DFT results

| Crystal | Space group | Case | Functional | Remark | Magnetic moment [μB/atom] |
|---|---|---|---|---|---|
| Sc6AlFeO2 | Fm-3m, cubic | - | rev-vdW-DF2 | - | 0.22 |
| MnFeGa2 | Fm-3m, cubic | on the lattice of MnFeAl2 | HSE06 hybrid DFT | - | 1.60 |
| L10 NiPd | P4/mmm | - | DFT-LDA | doubtful: the run may have ended in a false, metastable or unconverged electronic or spin state | 0.00 |
| CuCoPd2As2 | P-4m2 | - | HSE06 hybrid DFT | - | 0.25 |